Simulation summary

At the PBEsol + a Boltzmann size-effect model level, MgCu4In (F-43m) (no grain boundaries, completely diffuse surface scattering, orientation average) (remark: not checked against measurements; its bulk resistivity comes from a calculation that missed its lab check) shows an electrical resistivity at T = 295 K for a square cross-section interconnect line with 5 nm width of 26.1 uOhm cm, an electrical resistivity at T = 295 K for a square cross-section interconnect line with 10 nm width of 17.3 uOhm cm, an electrical resistivity at T = 295 K for a square cross-section interconnect line with 20 nm width of 12.8 uOhm cm and an electrical resistivity at T = 295 K for a square cross-section interconnect line with 50 nm width of 10.2 uOhm cm.

At the DFT (r2SCAN) level, the Al adatom on Al-terminated D023 Al3Zr(001) (bulk-terminated, minimum-surface-energy termination) (remark: this method missed its lab check on pure metals' adatoms; this ideal face wouldn't be stable in equilibrium) shows a migration barrier of 0.49 eV and a migration barrier counted from the lowest metastable state on its path of 0.23 eV.

According to DFT (r2SCAN), Al-substituted polar orthorhombic ZrO2 with Al on 6.25% of cation sites and 1.56% of the O sites vacant to compensate it (one Zr30Al2O63 quasi-random supercell as a single-domain (111) film, equibiaxial strain of +2%, Voigt axes set with 1 on the long axis and 3 on the polarization vector counted from the fluorite structure) (remark: not checked against measurements; functionals disagree widely) has a d33,f (clamped film, out-of-plane) of 1.54 pm/V.

At the DFT (r2SCAN) level, a substitutional W impurity at the Zr site in t-ZrO2 (remark: the spin is unsure) shows a number of singly occupied orbitals in the +2 charge state of 0.0, a number of singly occupied orbitals in the +1 charge state of 1, a number of singly occupied orbitals in the 0 charge state of 2, a number of singly occupied orbitals in the -4 charge state of 0.0, an on-site magnetic moment of W in the +1 charge state, integrated over the PAW sphere of 0.84 μB and an on-site magnetic moment of W in the 0 charge state, integrated over the PAW sphere of 1.70 μB.

According to r2SCAN+rVV10, a silver film strained to the in-plane lattice constant of bare TaC(100) (3 ML film) has a work function of 4.17 eV, a shortest adlayer–C(substrate) interatomic distance, first adlayer of 2.25 Å, a net Bader charge per atom of the first layer of -0.01 e, an abs(ms) per atom in the topmost layer, Hirshfeld partitioning of 0.00 μB and a d-band center of the top layer relative to the Fermi level of -4.25 eV.

According to DFT (r2SCAN), an O atom (bonded to 1 In, 1 Ga and 2 Zn; 2.77 Å from the defect) at an O vacancy holding one H (charge -1; as H on metal; the missing O was bonded to 3 In and 1 Zn; nearest metals Ga at 1.7 Å, In at 1.7 Å, In at 2.5 Å, In at 2.9 Å and Zn at 3.2 Å) in amorphous mixed oxide of indium, gallium and zinc in the atomic proportions 4:1:1 (remark: not checked against measurements; a learned potential made the glass; metals trap two of the electrons, and in HSE06 such forms are almost never as stable as charge +1; without the cell's charged background, about 0.2 eV higher per unit of positive charge; with the core hole its sign may differ) has an initial-state O 1s core-level shift (CLS) from the mean O binding energy in the defect-free film of -0.17 eV and an initial-state chemical shift of the O 1s XPS binding energy from the same atom's defect-free value of -0.06 eV.

According to DFT (r2SCAN), a Zn atom (neighbours O at 1.92, 1.93 and 2.04 Å; nearest metal In at 2.88 Å; 1.83 Å from the defect) at an O vacancy (charge +1; the missing O was bonded to 3 In and 1 Zn; nearest metals Zn at 1.8 Å, In at 2.3 Å, In at 2.5 Å, In at 2.8 Å and In at 2.9 Å) in amorphous mixed oxide of indium, gallium and zinc in the atomic proportions 5:1:6 (remark: a learned potential made the glass; it may ionize in a larger cell; this form is never the stable one in HSE06) has a s-orbital spin population in the atom's PAW sphere of 0.046 electrons, a spin-up minus spin-down p occupancy of the atom's PAW sphere of 0.040 electrons and a nd↑ − nd↓ in the atom's PAW sphere of 0.003 electrons.

According to r2SCAN-D4//ωB97X-D3(BJ), the gas-phase reaction HF + SiH(NH2)3 → H2 + SiF(NH2)3 (second reactant: a molecular model of a hydride on nitride; surface modeled: silicon nitride) (remark: not checked against measurements) has an enthalpy of reaction at 298 K of -164.8 kJ/mol.

At the hybrid DFT (HSE06) level, P on C's site next to a vacancy of C in 4H-SiC (P63mc) (4H polytype, charge 0, spin 1/2, on the hexagonal site of C and the quasi-cubic site of C, about Cs symmetry, nucleus: Si with 4 C at 1.88 to 1.90 Å, 3.11 Å from the atom with the most spin, mean of 2 alike) (remark: this charge is never the stable one; rough, as it's sensitive to the k-mesh; the isotropic part lacks core polarization) shows an eigenvalue of A(²⁹Si) closest to zero of -5.43 MHz, a ²⁹Si A-tensor principal component of second-largest magnitude of -5.91 MHz and a ²⁹Si HF tensor principal value Aii (largest in magnitude) of -12.8 MHz.

At the optB88-vdW//rev-vdW-DF2 level, CH adsorbed on Ru(0001) precovered with 7.9 F per nm² (1.02 nm² cell) (remark: the same calculation in rev-vdW-DF2 missed its lab check on clean surfaces) shows a formation energy relative to CH4(g) and H2(g) of 0.59 eV and a change in E_ads with respect to the pristine surface (positive = less strongly bound) of 0.11 eV.

According to RPBE//rev-vdW-DF2, the reaction Ti(Cp)* → Ti* + (Cp)* on Si/Ti-terminated C54-TiSi2(131) (axes a < b < c) (remark: this method puts whole depositions too far uphill) has a ΔE of reaction with adsorbates at infinite separation of 0.89 eV.

At the DFT (r2SCAN) level, Zr in an interstitial position in c-Si (net spin moment: 3 μB for charge +1, 2 μB for charge 0) (remark: the spin is unsure; such values missed their lab check) shows a PL band width W(0 K) for electron capture by the +1 state of 0.08 eV and an emission FWHM at 0 K for hole capture in charge state 0 of 0.09 eV.

According to harmonic transition-state theory on optB88-vdW//rev-vdW-DF2, H-precovered Rh(111) (13.9 × 10¹⁴ H cm⁻²): H2* → 2 H* (1.01 nm² surface supercell) (remark: the same calculation in rev-vdW-DF2 missed its lab check on clean surfaces' barriers; the saddle is mainly another motion than the bond's breaking) has a 200 °C forward rate constant, log10(k/s⁻¹) of 12.7, a 300 °C forward rate constant, log10(k/s⁻¹) of 12.7, a 400 °C forward rate constant, log10(k/s⁻¹) of 12.7, a log10 of the reverse rate coefficient in s⁻¹ per surface site at 300 °C, for unit coverages of the reacting species of 7.4 and a log10 γ (reaction probability per gas-phase collision with the surface, no blocking by the layer, 300 °C) of -0.9.

At the r2SCAN+rVV10 level, a free-standing (100) slab of polar orthorhombic (Pca21) Hf0.5Zr0.5O2 with 6 cation layers (polar axis c, Hf and Zr in alternate planes, 1×2 cell, bare, doped with 2 Gd for Hf and 1 O vacancy per 51 Å² cell, dopants in the middle layers) (remark: not checked against measurements; the doped film is only metastable; its sign can depend on which middle layer the dopants took) shows a change in vacuum level difference upon doping (initially higher-E_vac face minus initially lower-E_vac face) of -0.44 eV.

At the PBE0-D3(BJ)//ωB97X-D3(BJ) level, the gas-phase ligand metathesis Ir(acac)(CO)2 + BCl3 → IrCl(CO)2 + BCl2OC(CH3)(CHC(CH3)(O)) (acac: acetylacetonate) (remark: not checked against measurements) shows an enthalpy of the singlet transition state for step 2 of 2 relative to the separated reactants at 298 K of -11.9 kJ/mol.

According to r2SCAN + a Boltzmann size-effect model, Li2PdIn (F-43m) ((001) top surface, current along [110], single crystal with fully diffuse surfaces) (remark: not checked against measurements; its bulk resistivity comes from a calculation that missed its lab check) has an electrical resistivity at T = 295 K for a square cross-section interconnect line with 5 nm width of 26.6 uOhm cm, an electrical resistivity at T = 295 K for a square cross-section interconnect line with 10 nm width of 17.2 uOhm cm and an electrical resistivity at T = 295 K for a square cross-section interconnect line with 20 nm width of 12.5 uOhm cm.

According to DFT-PBEsol, zincblende GaN with 58.3% Sc cation substitution (no applied stress, one SQS realization with cell contents Sc28Ga20N48) has a unit-cell parameter a of 4.701 Å.

According to hybrid DFT (HSE06), Sn on Si's site next to a vacancy of O in α-quartz SiO2 (P3221) (net spin 1 μB at charge -1 and 0 μB at charge -2) (remark: the same atoms are lower as another defect; such values missed their lab check) has a lattice relaxation energy in charge state -1, starting from the relaxed structure of charge state -2 of 1.29 eV, a Huang–Rhys factor for lattice relaxation after the charge-state change -2 → -1, evaluated in charge state -1 of 47, a ħΩ (charge -1, -1/-2 configuration coordinate) of 22 meV, a lattice relaxation energy in charge state -2, starting from the relaxed structure of charge state -1 of 1.33 eV, a Huang–Rhys factor for lattice relaxation after the charge-state change -1 → -2, evaluated in charge state -2 of 45 and a ħΩ (charge -2, -1/-2 configuration coordinate) of 24 meV.

According to DFT (r2SCAN), Co at the Σ5 symmetric tilt grain boundary on the (310) plane with [001] tilt axis in fcc Ir (X_Ir substitutional at the GB, distance to GB plane 2.9 Å, one X atom per 0.94 nm²) (remark: this method missed its lab check) has an E_seg vs. substitutional solute in bulk Ir (E_seg < 0: segregation favored) of -0.01 eV.

At the ωB97M-V//PBE0-D3(BJ) level, the gas-phase reaction Ge(OAc)2 → Ge(OAc) + OAc (remark: not checked against measurements) shows a bond dissociation energy at 298 K (as an enthalpy) of 412.4 kJ/mol, a reaction Gibbs free energy at 298 K and 1 bar of 356 kJ/mol, a reaction Gibbs free energy at 500 K and 1 bar of 317 kJ/mol and a reaction Gibbs free energy at 700 K and 1 bar of 278 kJ/mol.

According to DFT-PBEsol, wurtzite AlN with B on 12.5% of the cation sites and Y on 12.5% of the cation sites (stress-free, one quasi-random Al36B6Y6N48 cell) (remark: the same calculation in r2SCAN+rVV10 missed its lab check) has a kt^2 of 7.5 %.

According to ωB97M-V//ωB97X-D3(BJ), the gas-phase dissociation Al(iPr)2⁺ → Al(iPr) + iPr⁺ (remark: not checked against measurements) has a D(0 K) of 2.77 eV.

According to harmonic transition-state theory on RPBE//rev-vdW-DF2, the CH2NH_ads → CH2N_ads + H_ads step on the Ru/Si-terminated surface of CsCl-type RuSi(110) has a 200 °C forward rate constant, log10(k/s⁻¹) of 4.4, a 300 °C forward rate constant, log10(k/s⁻¹) of 5.9, a 400 °C forward rate constant, log10(k/s⁻¹) of 7.1, a log10 of the reverse rate coefficient in s⁻¹ per surface site at 300 °C, for unit coverages of the reacting species of 2.6 and a common logarithm of the reaction probability per molecule striking the surface from the gas at 300 °C of -9.3.

At the LDA on r2SCAN+rVV10 geometries level, a free-standing (10-10) film of 6 cation layers cut from wurtzite (P63mc) GaN (2×1 cell, with 3 HF taken up on each face per 33 Å² cell) (remark: not checked against measurements; some molecules are loosely bound and turn easily; sensitive to the arrangement of H) shows a magnitude of the vacuum-level step across the film of 0.00 eV.

At the r2SCAN+rVV10 level, Fe-substituted polar orthorhombic ZrO2 with Fe on 6.25% of cation sites and 1.56% of the O sites vacant to compensate it (mechanically free, single Zr30Fe2O63 SQS, monodomain, long axis as 1, polarization as 3, sign of P taken from the fluorite reference) (remark: not checked against measurements) shows a piezoelectric charge constant d33 of -1.6 pm/V, a piezoelectric charge constant d31 of -2.1 pm/V, a piezoelectric charge constant d32 of -3.6 pm/V, a piezoelectric charge constant d15 of -2.5 pm/V, a piezoelectric charge constant d24 of 11.1 pm/V and an effective thin-film piezoelectric constant d33,f, clamped in plane, along c of -3.45 pm/V.

At the DFT-PBEsol level, layered hexagonal Ga0.75Sc0.25N (held flat) where O fills 12.5% of the anion sites and compensating vacancies fill 4.17% of the cation sites (no applied stress, one SQS realization with cell contents Ga34Sc12N42O6) (remark: not checked against measurements) shows an E − Ewz of 219.8 meV per formula unit.

According to HISS, oxygen interstitial (O_i) in amorphous In-Zn oxide with In:Zn = 1:3 (at a site where it rests at charge 0 as a peroxide ion, with O bonded to Zn at 2.06 Å, Zn at 2.06 Å, In at 2.40 Å, and O bonded to Zn at 1.96 Å, Zn at 2.16 Å, Zn at 2.24 Å, Fermi level at the conduction band minimum, against ½O2) (remark: a learned potential made the glass; not checked against measurements, and a related check on crystals missed; one site in one model; includes a lasting rearrangement of the glass) has an energy required to form the defect in charge state -2 of -1.56 eV.

According to vdW-DF2, Sn(NMe2)4 adsorbed on bare CoSi2(111), ending in a Si-Co-Si trilayer (coverage 0.91 per nm², reacted: split into SnC6H18N3 (on Co and Si) and C2H6N (on Si), 1 Sn-N bond opened) (remark: not checked against measurements; other products may be lower) has an energy change on reactive adsorption of the gas-phase molecule (negative if exothermic) of -3.19 eV.

At the r2SCAN+rVV10 level, one Ar atom in a-Nb2O5 (at the transition state in the bottleneck of one simulation cell, within a ring of 6 Nb and 6 O, centered 2.04 Å from the nearest atom of the unperturbed glass, shortest contact Ar···O 2.71 Å) (remark: a learned potential made the glass; bonds of the glass change) shows a guest harm. vib. freq. (highest, glass fixed) of 220 1/cm and a 2nd highest harmonic frequency from the guest-only partial Hessian of 200 1/cm.

According to scalar-relativistic r2SCAN, a free pair of neutral sodium and lead atoms (for the lowest-energy unrestricted determinant found) has a number of excess majority-spin electrons at a distance of 0.25 Å of 1, a number of excess majority-spin electrons at a distance of 0.3 Å of 1, a number of excess majority-spin electrons at a distance of 0.35 Å of 1, a number of excess majority-spin electrons at a distance of 0.4 Å of 1, a number of excess majority-spin electrons at a distance of 0.45 Å of 1 and a number of excess majority-spin electrons at a distance of 0.5 Å of 1.

According to rev-vdW-DF2, an ordered monolayer of the thiol C11H25NS (R-SH → RS* + H*, R = 11-aminoundecyl, H* on a surface anion) on bare (-111) surface of the monoclinic polymorph of HfO2 (4.58 molecules per square nanometre, with 2 in the computational cell) (remark: this kind of calculation missed its lab check; such changes were mostly too negative; protons moved, so the layer isn't quite the equation's product) has a work function shift ΔΦ on coating (vacuum-level step, excluding band bending) of -0.46 eV.

At the r2SCAN+rVV10 level, wurtzite GaN with Sc on 66.7% of the cation sites (stress-free, one quasi-random Sc32Ga16N48 cell) shows a volume/cation of 25.29 Å³, a c-to-a ratio of 1.306 and a ⟨u⟩ of 0.4614.